crystal  symmetry  case  functional  remark  result
2H-AlN  -  C–Mg complex (C_N–Mg_Al), charge 0, spin 1, about Cs symmetry, nucleus: N with 4 Al at 1.87 to 1.92 Å, 3.11 Å from the atom with the most spin, mean of 2 alike  DD-PBE0 on HSE06 geometries  the ground state is unsure  isotropic ¹⁴N hyperfine coupling a 1.97 MHz; axial ¹⁴N hyperfine coupling b (A∥ = a + 2b) 1.83 MHz; quadrupole coupling eQVzz/h of ¹⁴N 0.44 MHz; net spin on the atom (in its Voronoi cell) 0.062 electrons
wurtzite GaN  -  Pt-on-Ga substitution (Pt_Ga), charge -1, spin 1, about C3v symmetry, nucleus: N with 4 Ga at 1.93 to 1.96 Å, 4.96 Å from the atom with the most spin, mean of 6 alike  hybrid DFT (HSE06)  -  isotropic ¹⁴N hyperfine coupling a 1.93 MHz; axial ¹⁴N hyperfine coupling b (A∥ = a + 2b) 0.26 MHz; quadrupole coupling eQVzz/h of ¹⁴N -0.16 MHz; field-gradient asymmetry η 0.54; net spin on the atom (in its Voronoi cell) 0.010 electrons; net s spin on the atom (in its PAW sphere) 0.001 electrons
h-BN  P6_3/mmc  O–O complex (O_N–O_N), at the measured lattice, charge -1, spin 1/2, about C1 symmetry, nucleus: N with 3 B at 1.40 to 1.45 Å, 2.39 Å from the atom with the most spin  r²SCAN on HSE06 geometries  in a test radical the isotropic part was over 25% off the all-electron value  isotropic ¹⁴N hyperfine coupling a 2.46 MHz; axial ¹⁴N hyperfine coupling b (A∥ = a + 2b) 1.46 MHz